Simulation summary

compound, space group, system, theory, remark, result
Mo3WSeTe7, Pm, +2.4% biaxial strain in the (001) plane, DFT (LDA), -, calculated band gap 0.0 eV
γ-indium monoselenide, -, -, PET-OMAD-S+D3(BJ) (machine-learned potential), -, volume 27 Å³ per atom
smithsonite (ZnCO3), R-3c, +3% biaxial strain in the (10-10) plane, DFT-PBEsol, -, mean electron effective mass 0.67 electron masses
α-Ta2C, P-3m1, +2% biaxial strain in the (0001) plane, DFT-PBEsol, -, strain normal to the (0001) plane -1.103 %
BaSrHf2O6, Cmmm, -, DFT-PBE, -, shear modulus (Hill average) 94.84 GPa; Young's modulus (Hill average) 234.9 GPa; Poisson's ratio (Hill average) 0.238; longitudinal speed of sound in a polycrystal 5.967 km/s; transverse speed of sound in a polycrystal 3.497 km/s
Pt2TiS2Se4, -, "2D sheet, -2% uniaxial strain along a shortest lattice vector", DFT-r2SCAN, doubtful, ionization potential 5.7 eV
In5Ga3Te8, C2, -0.8% biaxial strain in the (100) plane, DFT-PBEsol, -, "energy relative to the unstrained cell 0.959 meV/atom; mean in-plane stress, positive in tension -0.514 GPa"
RuZrSr2O6, P4/mmm, -, DFT-PBEsol, -, volume 13 Å³ per atom
zinc oxide, -, at 10 GPa, DFT-PBE, -, change in volume -6.433 %
Zn5S4Se, R3m, -, DFT-PBEsol, -, lattice constant a 3.825 Å; lattice constant c 46.99 Å; density 4.467 g/cm³; mean distance to the nearest neighbour 2.331 Å; shortest distance from Se to its first shell of neighbours 2.395 Å; longest distance from Se to its first shell of neighbours 2.436 Å
Pd2GeBi, Cm, at 5 GPa, DFT-PBE, -, density of states within about 0.2 eV of the Fermi level 0.333 states/eV per atom
ReSeTe, P-6m2, -, PBE+D3(BJ), -, density 10.07 g/cm³; mean distance to the nearest neighbour 2.614 Å; lattice constant a 3.396 Å; lattice constant c 12.97 Å; mean distance from the Re site to its 6 nearest neighbours 2.614 Å